First-principles data

| crystal | case | method | remark | result |
|---|---|---|---|---|
| OH-terminated amorphous SiO2 (4.1 OH nm⁻²) | reaction O-[C3H9Si]* + AlHMe2 → O-AlHMe* + [C3H9Si]Me (AlHMe2 = hydridodimethylaluminium) at a full inhibitor layer of (dimethylamino)trimethylsilane (bound by SiMe3(NMe2) + H* → SiC3H9* + C2H7N; 2.8 per nm²), less one molecule per cell,, supercell area 1.45 nm², p_gas = 10 Pa | transition-state theory on rev-vdW-DF2//r²SCAN+rVV10 | not checked against measurements; one patch of a glass that a learned potential made; the slab has a lower form; with estimated vibrations | log10(r_net / s⁻¹) per site at 150 °C, competing reactions neglected -12.1; log10(r_net / s⁻¹) per site at 250 °C, competing reactions neglected -10.1; log10(r_net / s⁻¹) per site at 350 °C, competing reactions neglected -8.7 |
| pristine (100) surface of TiN | reaction C2H5O* → C2H4 + O* + H* at a full inhibitor layer of ethanol (bound by EtOH → C2H5O* + ½ H2; 6.7 per nm²), slab cell with a surface area of 1.78 nm² | transition-state theory on optB88-vdW//r²SCAN+rVV10 | r2SCAN+rVV10 missed its lab check on layers' densities and losses; with estimated vibrations | log10(r_net / s⁻¹) per site at 150 °C, competing reactions neglected -11.6; log10(r_net / s⁻¹) per site at 250 °C, competing reactions neglected -6.9; log10(r_net / s⁻¹) per site at 350 °C, competing reactions neglected -3.7; log10(r_net / s⁻¹) per site at 450 °C, competing reactions neglected -1.4 |
| HfO2(-111) (monoclinic, hydroxylated, terminal OH 2.3/nm², bridging OH 2.3/nm²) | reaction O-[C3H9Si]* + MoCl5 → O-MoCl4* + [C3H9Si]Cl at a full inhibitor layer of (dimethylamino)trimethylsilane (bound by SiMe3(NMe2) + H* → SiC3H9* + C2H7N; 3.1 per nm²), less one molecule per cell,, supercell area 1.31 nm², p_gas = 10 Pa | transition-state theory on optB88-vdW//r²SCAN+rVV10 | not checked against measurements; other bonds change too; the reference layer relaxed to a lower form; with estimated vibrations | log10(r_net / s⁻¹) per site at 250 °C, competing reactions neglected 1.3; log10(r_net / s⁻¹) per site at 400 °C, competing reactions neglected 0.5; log10(r_net / s⁻¹) per site at 550 °C, competing reactions neglected 0.1 |
| bare copper(111) | reaction C6H5S* + H2 → PhSH + H* at a full inhibitor layer of benzenethiol (bound by PhSH → C6H5S* + ½ H2; 5.4 per nm²), supercell area 1.48 nm², p_gas = 10 Pa | transition-state theory on r²SCAN+rVV10 | this method missed its lab check on layers' densities and losses; a higher saddle may lie on the way; may be too slow, as its settled product isn't used; the loss may only thin the layer | log10(r_net / s⁻¹) per site at 150 °C, competing reactions neglected -7.7; log10(r_net / s⁻¹) per site at 250 °C, competing reactions neglected -5.6; log10(r_net / s⁻¹) per site at 350 °C, competing reactions neglected -4.2; log10(r_net / s⁻¹) per site at 450 °C, competing reactions neglected -3.1 |
| bare ruthenium(0001) | reaction [C6H9]* + RuO4 → [C6H9]O2RuO2* at a full inhibitor layer of 1-hexyne (bound by BuCCH → C6H9* + ½ H2; 6.3 per nm²), less one molecule per cell,, supercell area 1.57 nm², p_gas = 10 Pa | transition-state theory on r²SCAN+rVV10 | not checked against measurements; from a constrained structure, not a true saddle; the adsorbed precursor is ionized, so this holds only at about one per cell; the rate leaves out the wait in a deeper state, so may be far too fast; the top may be a constrained point on the way into the layer; with estimated vibrations | log10(r_net / s⁻¹) per site at 150 °C, competing reactions neglected 4.3; log10(r_net / s⁻¹) per site at 250 °C, competing reactions neglected 4.2; log10(r_net / s⁻¹) per site at 350 °C, competing reactions neglected 4.1 |
| bare tungsten(110) | reaction HfCl4 → HfCl3* + Cl* at a full inhibitor layer of benzoic acid (bound by PhCOOH → C7H5O2* + ½ H2; 2.0 per nm²), supercell area 1.48 nm², p_gas = 10 Pa | transition-state theory on rev-vdW-DF2//r²SCAN+rVV10 | not checked against measurements; from a constrained structure, not a true saddle; no saddle was found; the inhibitors move aside, over an unknown barrier; the product can fall back, so it assumes a further step that takes 1 s; with estimated vibrations | log10(r_net / s⁻¹) per site at 150 °C, competing reactions neglected -7.1; log10(r_net / s⁻¹) per site at 250 °C, competing reactions neglected -8.4; log10(r_net / s⁻¹) per site at 350 °C, competing reactions neglected -9.3 |